Calculated properties

Crystal & Symmetry & System & Method & E$_{surf}$ [J/m²] \\
\hline
rhombohedral VTi$_{2}$ZrN$_{4}$ & R$\bar{3}$m & (11$\bar{2}$0) slab, 6.0 Å film & DFT (r2SCAN) & 2.60 \\